First-principles data

| Formula | System | Theory | Remark | Apparent activation energy relative to the gas-phase reactant [eV] |
|---|---|---|---|---|
| reaction Ti(CH3)2Cp2* → Ti(CH3)Cp2* + CH3* on Si-terminated C54-TiSi2(111) precovered with 13.2 H per nm² | lateral cell area: 1.82 nm² | optB88-vdW//rev-vdW-DF2 | the same calculation in rev-vdW-DF2 missed its lab check on clean surfaces' barriers; the layer has a lower arrangement that the search missed; the surface itself rearranges; counts from the reactant's rearranged layer; the top may be too high, as its layer is in a higher form than the reactant's; the search may have missed a lower arrangement of the layer; may include a further rebuilding of the surface; any barrier to entering the layer is left out; only an estimate, as no saddle converged | 0.13 |
| the reaction RuCp2* → Ru(Cp)* + (Cp)* on Ru(0001) precovered with 3.8 CO per nm² | 1.59 nm² cell | optB88-vdW//rev-vdW-DF2 | the same calculation in rev-vdW-DF2 missed its lab check on clean surfaces' barriers; any barrier to entering the layer is left out; the saddle is mainly another motion than the bond's breaking | -0.09 |
| HCOOH* decomposition to CHOH* and O* on the (321) face of molybdenum carrying 1.8 acetylacetonate groups per square nanometer | 1.67 nm² cell, acac: acetylacetonate | rev-vdW-DF2 | this method missed its lab check on clean surfaces' barriers; the layer has a lower arrangement that the search missed; any barrier to entering the layer is left out | -1.17 |
| the reaction Ni(dmap)2* → Ni(CH3N(CH3)CHCH(CH3)O)(dmap)* + H* on Ni/Si-terminated NiSi(111) precovered with 3.9 CH3 per nm² | 1.54 nm² cell, dmap: 1-dimethylamino-2-propoxide | RPBE//rev-vdW-DF2 | the layer rearranges into a higher form than its reference, and a lower one may exist | 2.23 |
| (CH3)2NNH2* → N(CH3)2* + NH2* on CH2CHCH2-precovered Rh(111) (3.0 CH2CHCH2/nm²) | lateral cell area: 1.01 nm² | r2SCAN+rVV10//rev-vdW-DF2 | the same calculation in rev-vdW-DF2 missed its lab check on clean surfaces' barriers; any barrier to entering the layer is left out; the slab's lower magnetic state isn't used | -0.70 |
| SiHCl3* dissociation to SiHCl2* + Cl* on the Co/Si termination of CoSi(100), Cp-precovered at 1.9 nm⁻² | lateral cell area: 1.56 nm² | r2SCAN+rVV10//rev-vdW-DF2 | the same calculation in rev-vdW-DF2 missed its lab check on clean surfaces' barriers; any barrier to entering the layer is left out; DFT didn't follow the whole path; the slab's lower magnetic state isn't used | -0.47 |
| reaction Ni(tmeda)Cl2* → Ni(tmeda)Cl* + Cl* on Al/Ni-terminated NiAl(110) precovered with 5.5 C2H5 per nm² | 1.64 nm² cell, tmeda: tetramethylethylenediamine | optB88-vdW//rev-vdW-DF2 | the same calculation in rev-vdW-DF2 missed its lab check on clean surfaces' barriers; the layer has a lower arrangement that the search missed; the saddle has no imaginary mode on a rigid slab; the layer rearranges into a higher form than its reference, and a lower one may exist; the search may have missed a lower arrangement of the layer; any barrier to entering the layer is left out | -0.79 |
| surface reaction N2H4(ads) → NH2NH(ads) + H(ads) on Ir(111) precovered with 1.2 ethylcyclopentadienyl groups per nm² | lateral cell area: 1.61 nm² | r2SCAN+rVV10//rev-vdW-DF2 | the same calculation in rev-vdW-DF2 missed its lab check on clean surfaces' barriers; any barrier to entering the layer is left out | -0.88 |
| Al(CH3)2Cl* dissociation to Al(CH3)Cl* and CH3* on Al–Co-terminated CoAl(110) with an adlayer of 14.3 Al atoms nm⁻² | lateral cell area: 0.91 nm² | optB88-vdW//rev-vdW-DF2 | the same calculation in rev-vdW-DF2 missed its lab check on clean surfaces' barriers | -1.62 |
| the reaction SiHCl3* → SiCl3* + H* on Si-terminated Mo3Si(110) precovered with 3.7 N(CH3)2 per nm² | 1.35 nm² cell | optB88-vdW//rev-vdW-DF2 | the same calculation in rev-vdW-DF2 missed its lab check on clean surfaces' barriers; the layer rearranges into a higher form than its reference, and a lower one may exist; the search may have missed a lower arrangement of the layer; any barrier to entering the layer is left out | 0.06 |
| H loss from W(CH3)6* to form W(CH2)(CH3)5* and H* on the Si-terminated (112) facet of tetragonal-phase WSi2 already carrying 14.5 Si adatoms per nm² | lateral cell area: 1.24 nm² | optB88-vdW//rev-vdW-DF2 | the same calculation in rev-vdW-DF2 missed its lab check on clean surfaces' barriers; the search may have missed a lower arrangement of the layer; a lower path, on which other bonds change too, may exist; the barrier may be too low, as DFT didn't follow the whole path | 1.17 |
| reaction Ni(CH2CHCH2)(Cp)* → Ni(cyclo[CCHCHCHCH])(CH2CHCH2)* + H* on Ni-terminated δ-Ni2Si(100) (axes b < a < c) precovered with 2.9 N(CH3)2 per nm² | lateral cell area: 1.05 nm² | rev-vdW-DF2 | this method missed its lab check on clean surfaces' barriers; the layer rearranges into a higher form than its reference, and a lower one may exist | -0.40 |